Computed values

Formula, Symmetry, System, Method, Remark, Result
non-crystalline In–Ga–Zn oxide with [In]:[Ga]:[Zn] = 3:1:1, -, "O atom (bonded to 3 In and 1 Ga; 2.51 Å from the defect) at interstitial H (charge -1; as H on metal; nearest metals Ga at 1.6 Å, Ga at 2.1 Å, Ga at 3.1 Å, In at 3.2 Å and In at 3.2 Å)", LAK on r2SCAN geometries, "such values missed their lab check; a learned potential made the glass; usually not the lowest form at this charge; the sign means little, as η is near 1", C_Q (e²qQ/h) of ¹⁷O -1.52 MHz
non-crystalline In–Ga–Zn oxide with [In]:[Ga]:[Zn] = 1:1:4, -, "O atom (neighbours Zn at 1.95 Å (which has 4 O), In at 2.04 Å (5 O), In at 2.10 Å (6 O)), non-defective cell, melt-quench realization 2, spectrum broadened by 1 eV, photon energies calibrated using the experimental ZnO peak", r2SCAN with a full core hole, such values missed their lab check; a learned potential made the glass, "leading-edge position of the O K-edge XAS at σ_abs = 0.25 Mb 531.15 eV; normalized first moment of the O K-edge XAS spectrum over 528–548 eV 538.67 eV; energy position of peak 1 of 4 in the O K-edge X-ray absorption near-edge structure 532.7 eV; E_peak (O K-edge XAS, 2nd of 4 peaks) 534.3 eV; hν at O K-edge XAS peak 3 of 4 538.0 eV; 4th peak energy in O K-XANES (of 4 peaks) 541.4 eV"
baddeleyite-type hafnium oxide, -, "Ta_{Hf}, charge state +1, free-carrier scattering neglected, defect concentration 1 × 10²⁰ cm⁻³, T = 300 K, RTA", HSE06 (partly with r2SCAN force constants) + T-matrix and Boltzmann transport, the same calculation in r2SCAN missed its lab check on dopants that give free carriers; the defect's scattering is probably a little low; the change in the bonds probably reaches beyond the atoms calculated; the host's anharmonic force constants fit less well than usual, 50% accumulation frequency of the lattice thermal conductivity 2.3 THz; phonon mean free path (MFP) at which cumulative κ reaches 50% of the total 41 nm
gas-phase electron-impact dissociative ionization e + RuI(CO)₃ → Ru(CO)₃⁺ + I + 2e, -, -, B2GP-PLYP-D3(BJ)//ωB97X-D3(BJ), not checked against measurements, thermochemical threshold at 0 K 10.13 eV
gaseous SiFClBrI, -, name: bromochlorofluoroiodosilane, PBE0-D3(BJ)//ωB97X-D3(BJ), -, IP_vert 10.03 eV; AIE 9.83 eV
two-atom system of uncharged S and Tc in free space, -, lowest of the calculated electronic states, scalar-relativistic r2SCAN, -, E(next) − E(lowest) for the electron configurations found at R = 0.6 Å 0.53 eV; E(next) − E(lowest) for the electron configurations found at R = 0.7 Å 0.03 eV; E(next) − E(lowest) for the electron configurations found at R = 0.8 Å 0.89 eV; E(next) − E(lowest) for the electron configurations found at R = 0.9 Å 0.21 eV; E(next) − E(lowest) for the electron configurations found at R = 1.1 Å 0.17 eV; E(next) − E(lowest) for the electron configurations found at R = 1.2 Å 0.51 eV
solid Mo(C4H6)3 (C4H6 has SMILES C=CC=C), -, "molecular crystal, space group P63/m, 2 formula units per primitive cell, an ordered model of a disordered crystal", rev-vdW-DF2, -, density 1.656 g/cm³; lattice constant a 7.237 Å; lattice constant c 11.415 Å; wavenumber of the lowest-lying optical phonon at the Brillouin zone center 37 cm⁻¹
gaseous IrCl2I, -, -, r2SCAN-D4//ωB97X-D3(BJ), "the singlet is spin-contaminated, so the true gap may be twice this; strong spin-orbit coupling is left out", energy of the singlet state with respect to the triplet state 25.7 kJ/mol
non-crystalline In–Ga–Zn oxide with [In]:[Ga]:[Zn] = 1:3:6, -, "Zn atom (bonded to 4 O; 2.45 Å from the defect) at interstitial H (charge +1; as a hydroxyl; nearest metals Zn at 2.4 Å, Zn at 2.5 Å, Zn at 2.5 Å, Zn at 2.6 Å and Ga at 2.8 Å)", r2SCAN, "not checked against measurements; a learned potential made the glass; without the cell's charged background, about 0.2 eV higher per unit of positive charge; with the core hole its sign may differ", "initial-state chemical shift of the Zn 1s binding energy from its mean in the defect-free film 0.36 eV; initial-state contribution to the Zn 1s binding energy shift, referenced to the same atom with no defect present 0.38 eV"
one sodium atom on an unsupported 1H-MoTe₂ monolayer with a pair of tellurium vacancies stacked directly above one another in the two faces, -, -, RPBE on r2SCAN+rVV10 geometries, the same calculation in r2SCAN+rVV10 missed its lab check, "E_ads at the most favorable site, referenced to the isolated atom, positive for binding 1.53 eV; energy at the top of the pass-through barrier, relative to the atom far from the sheet 0.31 eV; most favourable site energy, adatom on the perfect sheet taken as zero -1.00 eV; energy relative to an adatom on the pristine sheet at the transition state for passing through 0.84 eV"
gas-phase reaction NbCl4 → NbCl3 + Cl, -, -, ωB97M(2)//PBE0-D3(BJ), not checked against measurements, ΔH_rxn at 298 K 399.4 kJ/mol
electron-induced dipolar dissociation of gaseous Mg(CF₃)₂ into Mg(CF₃)⁺ and CF₃⁻, -, -, B2GP-PLYP-D3(BJ)//ωB97X-D3(BJ), not checked against measurements, thermochemical threshold at 0 K 8.58 eV
zinc-blende gallium arsenide, F4̄3m, "As_{Ga}, total magnetic moment 0 μB for q = +2 and 1 μB for q = +1", HISS, such values missed their lab check, luminescence band width at 0 K for capture of an electron by the defect with charge +2 0.15 eV; free-to-bound emission linewidth at 0 K (hole capture in charge state +1) 0.14 eV
atomic Ir adsorbed on Ir(111) precovered with 5.8 O per nm², -, 1.03 nm² cell, rev-vdW-DF2, -, shortest bond from adsorbate Ir to surface Ir 2.53 angstrom
Si(100)-(2×1) passivated with one Cl per dimer atom (two per dimer), -, "etch step (*Ge)SiCl3 + Cl2(g) → *GeCl + SiCl4(g) (Cl2 breaking the last Si-Ge back bond; once the site has reacted with 2 Cl2; Ge in place of two of the site's Si neighbours), in-plane supercell area: 1.18 nm2", HSE06-D3(BJ)//r2SCAN+rVV10, not checked against measurements; includes the strain of a crowded layer, "overall reaction energy, separated reactants to separated products -3.74 eV"
reaction AlF* + H* → Al* + HF* on Al/Rh-terminated RhAl(110), -, -, RPBE//rev-vdW-DF2, no saddle was found on the path; the top lies below the separated reactants or products, ΔE_max of the proposed path vs. separately adsorbed reactants 2.41 eV